DFT results

crystal & symmetry & method & result \\
\hline
PdPt3S4Se4 & P-1 & PBEsol & mean bond length at the Pt site for 4-fold coordination 2.363 Å \\
Co2Nb2NiPtSi4 & C222 & PBEsol & mean bond length at the Pt site for 4-fold coordination 2.335 Å \\
Pd5Pt3Se8 & P1 & PBEsol & mean bond length at the Pt site for 4-fold coordination 2.442 Å \\
Ge3IrPd3Pt2 & Pm & PBEsol & mean bond length at the Pt site for 4-fold coordination 2.485 Å; mean bond length at the Ir site for 4-fold coordination 2.574 Å \\